Simulation summary

With DFT-r2SCAN, we obtain for InAl2P3 (Imm2) a compression modulus of 83 GPa.
With DFT-r2SCAN, we obtain for zircon-type ScVO4 (I41/amd) an energy of the self-trapped electron level below the conduction band edge of 1.03 eV, an E_ST (electron) of 0.17 eV and a self-trapping energy E_ST of an electron polaron on a metal or metalloid atom of 0.17 eV.
With DFT-r2SCAN, we obtain for an interstitial lithium atom in In2Al4O9 (P-3c1) a ΔV_rel(Li_i) of 9.2 Å³ and a ΔM_tot of the cell on adding one Li atom of 0.00 μB.
With derived from a search for surface states (r2SCAN), we obtain for chalcopyrite ZnSiAs2 (I-42d) (remark: may differ on a face or cut of like energy) a fraction of the bulk semilocal band gap retained at the surface of 47 %.
With r2SCAN+rVV10, we obtain for spinel MgSc2S4 a shear modulus μ of 29 GPa and a modulus of elasticity of 76 GPa.
With DFT-r2SCAN, we obtain for Ca4Au5Ge3 (Cm) a compression modulus of 75 GPa.
Calculations on a (20-1)-oriented Ta5Ni surface (C2/m) (nonmagnetic calculation) with DFT-r2SCAN yield a surface energy of 2.51 J/m^2.
Calculations on ZnGaSnSb3 (C222_1) with r2SCAN+rVV10 yield an area-averaged γ of the equilibrium crystal shape (ECS) of 0.69 J/m^2, a proportion of the equilibrium particle surface occupied by the dominant facet type of 22 %, an equilibrium morphology flatness of 1.041, a Wulff shape elongation of 1.01, a degree of sphericity of the equilibrium crystal habit of 0.96 and a formation energy E_f of 5 nm NPs of 0.042 eV/atom.